Simulation summary

Within DFT-r2SCAN, As substituting for Te in SrAg2Te2 [I4/mmm] (1 in 18) is found to have an a of 4.265 Å, a c lattice constant of 15.17 Å, an avg. dopant–NN distance (4 neighbors) of 2.710 Å and an atomic volume change ΔΩ/Ω_0 of -1.005 %. Within vdW-DF2, HfTaSe3Te [P3m1] is found to have a DOS near E_F (about ±0.4 eV) of 0.386 states/eV per atom. Within r2SCAN+D3(BJ), a substitutional Pb impurity at the In site (Pb_In) (site 2 of 5) in GaIn5Se6 [P3m1] (substitution level 1/20) is found to have a substitution energy of 1.50 eV. ordered Ga0.8Al0.2P0.8As0.2 [I-4m2] was studied in DFT-HSE06, where its computed max. energy gap near E_F equals 2.103 eV and its computed HOMO-LUMO gap equals 2.103 eV. Within rVV10, a 2D form of I3La [Cmcm] (2 monolayers) is found to have an E_vac − E_VBM of 6.02 eV. A substitutional Zr impurity at the W site (Zr_W) in Mo5TaW2 [I4/mmm] (substitution level 1/8) was studied in DFT-r2SCAN, where its DOS near E_F (about ±0.4 eV) equals 0.458 states/eV per atom. Pd3Ag [Cmmm] was studied in DFT-HSE06, where its DOS near E_F (about ±0.4 eV) equals 0.709 states/eV per atom. Within DFT (LDA), a substitutional Cd impurity at the In site (Cd_In) in GaInO4Zn [R3m] (substitution level 1/4) (remark: doubtful: it includes the strain energy of another functional's geometry) is found to have a substitution energy of 2.98 eV. Al2CuMgPd2Y3 [Amm2] was studied in DFT-r2SCAN, where its E_form equals -0.71 eV per atom. A substitutional C impurity at the B site (C_B) (6-fold site) in B4Ir3Zr [P6_3/m] (substitution level 1/16) was studied in DFT-PBEsol, where its DOS near E_F (about ±0.4 eV) equals 0.281 states/eV per atom. A substitutional Ga impurity at the Zn site (Ga_Zn) (site 2 of 2) in O4SiZn2 [R-3] (substitution level 1/12) was studied in DFT-HSE06 (remark: doubtful: it includes the strain energy of another functional's geometry), where its substitution energy equals 1.61 eV. Within DFT-r2SCAN, the (11-20) face of Hf2NZn [R-3m] (slab thickness = 4.8 Å) is found to have a specific surface energy of 2.08 J m⁻². Within DFT-HSE06, the neutral Ge vacancy (V_Ge) in GeN2Zr3 [P6_3/mmc] (supercell size: 36 atoms, reference: pure elements) (remark: doubtful: it includes the strain energy of another functional's geometry) is found to have an energy of formation of 2.54 eV. Within DFT-r2SCAN, the (100) face of MgS2TeZn2 [Imm2] (slab thickness = 6.0 Å) is found to have a specific surface energy of 0.42 J m⁻². Within DFT-PBEsol, the (100) face of AsO5Ta [P4/n] (slab thickness = 6.6 Å) is found to have an E_vac − E_VBM of 8.10 eV. Within HSE06+D3, a sheet of HfSn2S3Se3 [R3] (2 layers) (remark: doubtful) is found to have an E_vac − E_VBM of 6.52 eV. Within GAM, Sn substituting for As (site 1 of 3) in In2Ga3As3Sb2 [Cm] (1 in 9) (remark: doubtful) is found to have a substitution energy of 0.98 eV. Within SevenNet-l3i5 (machine-learned potential), the (11-20) face of GaLaPd2 [R-3m] (slab thickness = 13.1 Å) is found to have a specific surface energy of 0.82 J m⁻². Within DFT-r2SCAN, a (110) film of Ag3Al7 (about 12 Å thick ({551} on the underlying cubic axes), with In for the outermost Al) is found to have a DOS near E_F (about ±0.2 eV) of 0.361 states/eV per atom. Within DFT-PBEsol, a substitutional Pb impurity at the Nb site (Pb_Nb) in NbPdSi [Pnma] (12.5% Pb substitution) is found to have a DOS near E_F (about ±0.4 eV) of 0.599 states/eV per atom. Within TM, a neutral Tl interstitial in CsTlBr2 [R-3m] (28-atom cell, from the pure elements) (remark: doubtful: it includes the strain energy of another functional's geometry) is found to have an energy of formation of 1.48 eV. Within DFT-HSE06, the (110) face of Ga2SeSi [I-42d] (slab thickness = 8.0 Å) is found to have a computed smallest direct gap of 1.769 eV. The (001) face of O3Sb2 [Pccn] (slab thickness = 8.1 Å) was studied in DFT-PBEsol, where its specific surface energy equals 0.78 J m⁻². Within SevenNet-0 (machine-learned potential), a neutral Pd-on-In antisite (Pd_In) in Cu2InPd [P4/mmm] (supercell size: 32 atoms, reference: pure elements) is found to have an energy of formation of 0.17 eV.